- monoclinic HfO2 (P21/c), Al on Hf's site next to a vacancy of O, charge +2, spin 1/2, on the O site with 3 Hf at a mean 2.08 Å, about C1 symmetry, nucleus: O with 3 Hf at 2.06 to 2.15 Å, 2.73 Å from the atom with the most spin: HSE isotropic hyperfine interaction with the oxygen-17 nucleus -6.69 MHz, b(¹⁷O) in A∥ = a + 2b -4.04 MHz, quadrupolar coupling constant χ of oxygen-17 -0.82 MHz, electric field gradient asymmetry parameter 0.43, Voronoi spin population of the atom 0.021 electrons, l = 0 projected spin population in the atom's PAW sphere 0.001 electrons
- cubic Y2O3 (Ia-3), vacancy of O next to a vacancy of O, charge -1, spin 1/2, about C2 symmetry, nucleus: O with 4 Y at 2.22 to 2.30 Å, 4.54 Å from the atom with the most spin, mean of 2 alike: PBEsol on HSE06 geometries isotropic hyperfine interaction with the oxygen-17 nucleus -3.81 MHz, b(¹⁷O) in A∥ = a + 2b -1.32 MHz, quadrupolar coupling constant χ of oxygen-17 -1.01 MHz, Voronoi spin population of the atom 0.028 electrons
- alpha-quartz SiO2 (P3221), vacancy of O, charge -1, spin 1/2, about C1 symmetry, nucleus: O with 2 Si at 1.58 to 1.70 Å, 1.7 Å from the atom with the most spin: HSE (remark: a lower, rearranged state exists) isotropic hyperfine interaction with the oxygen-17 nucleus -109 MHz, b(¹⁷O) in A∥ = a + 2b -9.48 MHz, quadrupolar coupling constant χ of oxygen-17 -5.07 MHz, electric field gradient asymmetry parameter 0.33, Voronoi spin population of the atom 0.078 electrons, l = 0 projected spin population in the atom's PAW sphere 0.012 electrons
- HZO (Pc, No. 7), Zr-site La (LaZr), polar orthorhombic phase, Hf and Zr in alternate (001) planes, charge +1, spin 1, about C1 symmetry, nucleus: O with 1 O at 2.08 Å, 1 Hf at 2.09 Å, 1 Zr at 2.13 Å and 1 La at 2.31 Å, 5.24 Å from the atom with the most spin: HSE (remark: a lower, rearranged state exists; the defect's images may have set the spin's place) isotropic hyperfine interaction with the oxygen-17 nucleus -29.8 MHz, b(¹⁷O) in A∥ = a + 2b -43.8 MHz, quadrupolar coupling constant χ of oxygen-17 -9.08 MHz, electric field gradient asymmetry parameter 0.38, Voronoi spin population of the atom 0.534 electrons, l = 0 projected spin population in the atom's PAW sphere 0.011 electrons
- monoclinic zirconium dioxide (P2₁/c, No. 14), Zr monovacancy (VZr), charge -1, spin 1/2, about C1 symmetry, nucleus: O with 1 O at 1.31 Å and 1 Zr at 2.75 Å, part of the defect and with the most spin: r2SCAN on HSE06 geometries (remark: the state is in doubt; in a test radical the isotropic part was over 25% off the all-electron value) isotropic hyperfine interaction with the oxygen-17 nucleus -83.7 MHz, b(¹⁷O) in A∥ = a + 2b -106 MHz
- InGaZnO4 (P2/m), Tc on Ga's site, Ga and Zn ordered in rows, charge +2, spin 1, about Cs symmetry, nucleus: O with 1 Tc at 1.78 Å and 2 Zn at 2.09 Å, 1.78 Å from the atom with the most spin: HSE isotropic hyperfine interaction with the oxygen-17 nucleus -4.18 MHz, b(¹⁷O) in A∥ = a + 2b -11.8 MHz, quadrupolar coupling constant χ of oxygen-17 5.75 MHz, electric field gradient asymmetry parameter 0.46, Voronoi spin population of the atom 0.109 electrons, l = 0 projected spin population in the atom's PAW sphere 0.001 electrons
- wurtzite ZnO (P63mc), vacancy of Zn, charge +1, spin 3/2, about C3v symmetry, nucleus: O with 3 Zn at 1.91 Å, 3.41 Å from the atom with the most spin: r2SCAN on HSE06 geometries (remark: in a test radical the isotropic part was over 25% off the all-electron value) isotropic hyperfine interaction with the oxygen-17 nucleus -10.2 MHz, b(¹⁷O) in A∥ = a + 2b -8.87 MHz
- disilicon dinitride oxide (Cmc2₁, No. 36), pair made of interstitial H and interstitial H (Hᵢ–Hᵢ), charge +1, spin 1/2, about C1 symmetry, nucleus: O with 2 Si at 1.62 to 1.63 Å, 2.42 Å from the atom with the most spin: PBEsol on HSE06 geometries (remark: this charge is never the stable one) isotropic hyperfine interaction with the oxygen-17 nucleus -15.6 MHz, b(¹⁷O) in A∥ = a + 2b -4.43 MHz, quadrupolar coupling constant χ of oxygen-17 -4.96 MHz, Voronoi spin population of the atom 0.026 electrons